PBEsol predicts that Al1 As1 Ga2 Sb2 in Imm2, no. 44 has a unit-cell edge length a of 4.234 Å, a lattice constant b of 4.239 Å and a c lattice constant of 17.85 Å.

PBE+D3(BJ) predicts that Mo2 Nb1 S3 Se3 in Cm, no. 8 has a mean atomic volume of 19 A^3/atom.